Calculated properties

r2SCAN gives Cl substituting for O in KTaO3 [Pm-3m] (1 in 24) (remark: doubtful) a ΔE_sub of 4.2 eV.
PET-OMat-S (machine-learned potential) gives In substituting for Ge (3-fold site) in ZrGe2N4 [R3m] (1 in 8) a ΔE_sub of 1.1 eV.
HSE06 gives a film, in (110) orientation, of Zr3AlN (about 10 Å thick) a WF of 3.2 eV.
HSE06 predicts that monoclinic Mg2Zn3SSe4(010) [Cm, no. 8] (6.0 Å film) has an E_vac − E_CBM of 3.2 eV.
HSEsol gives the (11-20) surface of CsICl6 [R-3m] (20.0 Å film) a theoretical band gap of 3.1 eV.
r2SCAN+D3(BJ)+SOC predicts that hexagonal CaPtP(11-20) [P-6m2, no. 187] (16.1 Å film) has a theoretical band gap of 0.0 eV.
LDA gives the (110) surface of RuCo2Al3 [P4/mmm] (8.2 Å film) (remark: doubtful: it includes the strain energy of another functional's geometry) an E_surf of 2.7 J m-2.
r2SCAN gives V_Ba^0 in tetragonal BaFeRhP2 [I-4m2, no. 119] (25-atom cell, from the pure elements) an E_form of 2.6 eV.
SevenNet-0 (machine-learned potential) predicts that Hg3ZnTe4 [I-42m] (remark: without LO-TO splitting) has a highest-frequency Γ mode without LO–TO splitting of 147 1/cm.
r2SCAN gives Si_Ga in orthorhombic AuGa [Pnma, no. 62] (6.25% Si) a near-Fermi-level density of states (DOS, window half-width ≈ 0.4 eV) of 0.263 states/eV per atom.
r2SCAN gives monoclinic Ta3NbCo4P4 [Pm, no. 6] a mean Ta–neighbor distance (13 nearest neighbors) of 2.735 Å and a mean Nb–neighbor distance (13 nearest neighbors) of 2.741 Å.
HSE06 gives a film, in (111) orientation, of CoPt3 (about 11 Å thick, with Ti for the outermost Co) a net magnetization of 0.5 μB/atom.
LDA predicts that the (100) surface of ZrNiGe [Pnma] (6.5 Å film) has a WF of 4.5 eV.
MS-PBEl predicts that trigonal SrMgZn2Si2(11-20) [P-3m1, no. 164] (4.2 Å film) has an IP of 3.7 eV.
PBEsol predicts that trigonal ScHfN [P3m1, no. 156] has a volume of 15 Å³ per atom.
HSE06 gives Hf_Ti in cubic TiNi4Cu [F-43m, no. 216] (1 in 4) a ΔE_sub of -0.8 eV.